First-principles data

Task: estimate the optB88-vdW result for Bi2CsF7 in Cmmm, #65 (-0.75% uniaxial strain parallel to [001]).
Answer: total energy per atom referenced to zero strain 0.429 meV/atom and applied uniaxial stress (σ > 0 for tension) -0.890 GPa

Q: What does r²SCAN give for Al4P2AsSb in R3m, #160 (at 2 GPa)?
A: The unit-cell edge length a is 3.991 Å, the unit cell dimension c is 39.30 Å, the ρ is 3.369 g/cm3, the average nearest-neighbor distance ⟨dNN⟩ is 2.406 Å, the minimum distance from Sb to its nearest neighbors is 2.549 Å and the maximum first-shell bond length around antimony is 2.632 Å.

Task: estimate the GAM result for MgZnSe2 in R3m.
Answer: directional harmonic mean hole mass ⟨1/mh*⟩⁻¹ 0.346 mₑ, shear modulus (VRH average) 20.18 GPa, Hill Young's modulus EH 52.48 GPa, elastic modulus C11 77.14 GPa and elastic modulus C12 29.02 GPa

Q: What does PET-MAD-S 1.6 (machine-learned potential) give for Zn2Mg2STe3 in Pmm2, #25?
A: The volume is 28.3 Å³ per atom.